First-principles data

compound  space group  functional  result
Y5MgSe6  C2/m  r²SCAN  interband contribution to ε2 at 3 eV 1.2; interband contribution to ε2 at 5 eV 6.3
CaY2Pt9  R-3m, rhombohedral  r²SCAN  interband contribution to ε2 at 3 eV 12; interband contribution to ε2 at 5 eV 5.7
La2Pt9Al16  Immm, orthorhombic  r²SCAN  interband contribution to ε2 at 3 eV 12; interband contribution to ε2 at 5 eV 8.1
BaCaRh2Ge2  P4mm, tetragonal  r²SCAN+rVV10  interband contribution to ε2 at 0.5 eV 34; interband contribution to ε2 at 0.75 eV 30; interband contribution to ε2 at 1 eV 20; interband contribution to ε2 at 1.25 eV 15; interband contribution to ε2 at 1.5 eV 13; interband contribution to ε2 at 2 eV 16
Ba2PtAg3In4  P-4m2, tetragonal  r²SCAN  interband contribution to ε2 at 3 eV 4.4; interband contribution to ε2 at 5 eV 4.5
MnNi2AgN  P4/mmm  r²SCAN  interband contribution to ε2 at 0.5 eV 67; interband contribution to ε2 at 0.75 eV 34; interband contribution to ε2 at 1 eV 22; interband contribution to ε2 at 1.25 eV 20; interband contribution to ε2 at 1.5 eV 17; interband contribution to ε2 at 2 eV 20
Sc3HfZr2N6  C2/m, monoclinic  r²SCAN  interband contribution to ε2 at 0.5 eV 6.9; interband contribution to ε2 at 0.75 eV 2.8; interband contribution to ε2 at 1 eV 2.3; interband contribution to ε2 at 1.25 eV 1.6; interband contribution to ε2 at 1.5 eV 1.1; interband contribution to ε2 at 2 eV 0.47
Sc4PdPt5  C2/m  r²SCAN  interband contribution to ε2 at 3 eV 14; interband contribution to ε2 at 5 eV 9.9
Hf2Pd3Hg  P4mm, tetragonal  r²SCAN  interband contribution to ε2 at 0.5 eV 42; interband contribution to ε2 at 0.75 eV 14; interband contribution to ε2 at 1 eV 14; interband contribution to ε2 at 1.25 eV 16; interband contribution to ε2 at 1.5 eV 13; interband contribution to ε2 at 2 eV 13
YRhPtIn  F-43m, cubic  r²SCAN  interband contribution to ε2 at 3 eV 9.8; interband contribution to ε2 at 5 eV 7.5
Mg4Ag5  Immm, orthorhombic  r²SCAN  interband contribution to ε2 at 3 eV 6.2; interband contribution to ε2 at 5 eV 2.5
MoPt3Si4  Pnma  r²SCAN  interband contribution to ε2 at 3 eV 16; interband contribution to ε2 at 5 eV 14